DFT results

PBEsol gives MnRuRhGe (space group #216) (remark: without LO-TO splitting) a highest phonon wavenumber at q = 0 (without LO–TO splitting) of 251 1/cm.
HSE06 gives LaCdGa (space group #194) a formation enthalpy of -0.58 eV per atom.
PBEsol gives Pt₄NiCu₃ (space group #123) (+3% uniaxial strain along [100]) a unit-cell edge length c of 6.998 Å, a D_calc of 16.13 g/cm^3, a mean NN distance of 2.585 Å, a smallest first-neighbour distance of nickel of 2.577 Å, a maximum first-shell bond length around nickel of 2.753 Å and a mean transverse normal strain of -1.162 %.
PET-OMat-S (machine-learned potential) predicts that TaNi3 (space group Pm-3m) (on the lattice of TaRh3) has a VRH shear modulus G of 26.67 GPa, a Young's modulus (Voigt–Reuss–Hill average) of 72.20 GPa, an elastic modulus C11 of 112.0 GPa, an elastic modulus C12 of 67.12 GPa, an elastic modulus C44 of 29.96 GPa and a ν_VRH of 0.353.
PET-OMat-S (machine-learned potential) predicts that BaRu₃Ni₂ (space group #191) has a lowest zone-center optical phonon frequency (negative if imaginary) of -86.73 1/cm.
r2SCAN predicts that Na₂NiCl₅ (space group #107) has a formation enthalpy of -1.33 eV per atom.
HSE06+D3 predicts that NaTaI6 (space group C2/m) has a calculated min. direct gap of 1.847 eV.
revM11 gives Ba₃SrPd₄Te₄ (space group #5) (+1.5% biaxial strain in the (010) plane) a calculated bandgap energy of 4.78 eV.
PET-MAD-S 1.6 (machine-learned potential) predicts that Sc₆Zn₅Si (space group #65) (remark: without LO-TO splitting) has a highest phonon wavenumber at q = 0 (without LO–TO splitting) of 294 1/cm.
r2SCAN gives HfTi₇O₁₆ (space group #1) (-1% uniaxial strain along [001]) a unit-cell parameter a of 5.213 Å, a unit-cell parameter b of 5.513 Å, a unit-cell edge length c of 9.188 Å, a D_calc of 4.840 g/cm^3, a mean NN distance of 1.897 Å and a smallest first-neighbour distance of titanium of 1.852 Å.
PBEsol gives Ag₂InGaSe₄ (space group #82) an atomic volume of 26.8 Å^3/atom.
r2SCAN gives NbO₂ (space group #14) a calculated bandgap energy of 0.41 eV. In experiments on NbO2 (I41/a), the band gap is 0.88 eV.
r2SCAN predicts that OII-HfO₂ (+3% biaxial strain in the (001) plane) has an electron band mass of 0.91 m0.
vdW-DF2 gives H8TiN2F6 (space group P-3m1) (at 1 GPa) a calculated bandgap energy of 4.55 eV.
HSE06 predicts that SrCu4Sn2 (space group I4/mcm) (+2.4% biaxial strain in the (001) plane) has an atomic volume of 19.7 Å^3/atom.
MACE-MPA-0 (machine-learned potential) predicts that In₅SnBi₂AsTe (space group #1) (remark: without LO-TO splitting) has a highest phonon wavenumber at q = 0 (without LO–TO splitting) of 188 1/cm.
N12 gives IrCu₂Ni (space group #139) (-2.4% biaxial strain in the (100) plane) a total magnetic moment per atom of 0.14 μB per atom.
MACE-MPA-0+D3(BJ) (machine-learned potential) gives 1T-HfSe₂ (space group #164) (+3% uniaxial strain along [0001]) an E_strain of 1.822 meV atom⁻¹ and a uniaxial stress (tension positive) of 0.697 GPa.
LDA gives CoF₂ (space group #205) (spins tetrahedral) a total magnetic moment per atom of 0.00 μB per atom.
PBEsol predicts that Pd₃Sn (space group #225) has a formation enthalpy of -0.48 eV per atom.
r²SCAN+rVV10 gives TiMo₂S₂Se₄ (space group #156) (at 0.5 GPa) a bulk modulus K of 49 GPa.
PBEsol predicts that InAl4As4Sb (space group R3m) has a hole effective mass (harmonic mean over directions) of 0.218 m0.
r2SCAN gives Bi₂AlS₄I (space group #12) (-2% biaxial strain in the (001) plane) a maximum first-shell bond length around sulfur of 2.682 Å and a strain perpendicular to the (001) plane of 1.962 %.
PET-OMat-S (machine-learned potential) predicts that Pb₂FeNbO₆ (space group #225) (+0.8% uniaxial strain along [110]) (remark: not the ground state) has an E_strain of 0.378 meV atom⁻¹ and a uniaxial stress (tension positive) of 1.327 GPa.
SevenNet-l3i5+D3(BJ) (machine-learned potential) predicts that MgAg₂F₁₂ (space group #115) (remark: doubtful: it relaxed to a cell whose proportions differ from the given one's by over 8%; without LO-TO splitting) has a highest phonon wavenumber at q = 0 (without LO–TO splitting) of 543 1/cm.
PBEsol gives Zr₄MoN₅ (space group #166) a formation enthalpy of -1.63 eV per atom.
HSE06 gives SrCd5Bi4 (space group P-3m1) (+1% uniaxial strain along [11-20]) a calculated bandgap energy of 0.00 eV.
SevenNet-0 (machine-learned potential) predicts that LaCu₅ (space group #216) has a formation enthalpy of -0.11 eV per atom. In the lab, LaCu5 (P6/mmm) shows a formation enthalpy of -75.7 kJ/mol, or -0.131 eV/atom (298 K).
r2SCAN gives AgCu₂I₄ (space group #111) (at 1 GPa) a unit-cell parameter a of 5.935 Å, a unit-cell edge length c of 6.209 Å, a D_calc of 5.638 g/cm^3, a mean NN distance of 2.602 Å and a mean distance d_avg of the 3 nearest atoms from the I site of 2.637 Å.
r²SCAN+D3(BJ) predicts that HfZrTaSe₆ (space group #146) has a density of electronic states g(E) within roughly 0.2 eV on either side of the Fermi level of 0.404 states/eV per atom.
r2SCAN gives Ba₂AuCuAs₂ (space group #187) a density of electronic states g(E) within roughly 0.2 eV on either side of the Fermi level of 0.077 states/eV per atom.
PBEsol+DMFT gives Ag2CoGeSe4 (space group Pmn21) (remark: not the ground state) a largest local d moment surviving at long times in the paramagnet of 2.761 μB and a largest instantaneous d-shell magnetic moment of 2.827 μB.